First-principles data

At the B3LYP-D4/C-PCM with 12 explicit outer waters level, [Cu(CH2N5)(H2O)] in aqueous solution (linear, singlet, ligand bound by 1 ring N; ligand, in any protonation state: 5-aminotetrazolate) shows a mean bond length from Cu to the ligand's ring N of 1.875 Å, a mean bond length from Cu to water of 1.897 Å, a number of hydrogen bonds donated to the outer waters of 2 and a number of hydrogen bonds accepted from the outer waters of 6.